Computed values

baddeleyite-type HfO₂, Te-for-O substitution (TeO), 3-fold Hf-coordinated O site, mean distance 2.08 Å, total magnetic moment 1 μB for q = +1 and 0 μB for q = 0
functional: HISS + one-dimensional multiphonon theory with HSE06 coupling
remark: it has rearranged away from the named sites; one charge is never the lowest (negative U); other routes probably dominate; depends on where the coupling is taken; such values missed their lab check badly, and real capture can be far faster
direct multiphonon capture cross-section at 300 K (electron capture at charge +1): 9e-24 cm²

InGaZnO4 in P2/m, vacancy of O next to a vacancy of Zn, with its cations ordered, on the O site with 2 Ga + 2 Zn neighbours at a mean 1.99 Å, net spin 1 μB at charge +1 and 0 μB at charge 0
functional: HISS + one-dimensional multiphonon theory with HSE06 coupling
remark: one charge is never the lowest (negative U); other routes probably dominate; depends on where the coupling is taken; such values missed their lab check badly, and real capture can be far faster
direct multiphonon capture cross-section at 300 K (electron capture at charge +1): 6.7e-20 cm²

α-GaN, Re-for-Ga substitution (ReGa), μ_tot(q = +2) = 2 μB, μ_tot(q = +1) = 1 μB
functional: HSE06 + one-dimensional multiphonon theory
remark: from an extrapolated curve; other routes probably dominate; depends on where the coupling is taken; such values missed their lab check badly, and real capture can be far faster
direct multiphonon capture cross-section at 300 K (electron capture at charge +2): 6e-17 cm²
direct multiphonon capture cross-section at 150 K (electron capture at charge +2): 4.9e-17 cm²
direct multiphonon capture cross-section at 450 K (electron capture at charge +2): 9.4e-17 cm²
direct multiphonon capture coefficient at 300 K (electron capture at charge +2): 1.6e-09 cm³/s
activation energy of the capture cross-section near 300 K (electron capture at charge +2): 0.02 eV

4H-SiC, interstitial B (Bᵢ), M_tot = 0 μ_B at q = +3, M_tot = 1 μ_B at q = +2, metastable state at q = +2
functional: HSE06 + one-dimensional multiphonon theory
remark: one vibration describes it poorly; the repulsion is overstated; such values missed their lab check badly, and real capture can be far faster
direct multiphonon capture cross-section at 300 K (hole capture at charge +2): 1.8e-21 cm²
direct multiphonon capture cross-section at 150 K (hole capture at charge +2): 4.5e-23 cm²
direct multiphonon capture cross-section at 450 K (hole capture at charge +2): 1.3e-20 cm²
direct multiphonon capture coefficient at 300 K (hole capture at charge +2): 1.6e-14 cm³/s
activation energy of the capture cross-section near 300 K (hole capture at charge +2): 0.13 eV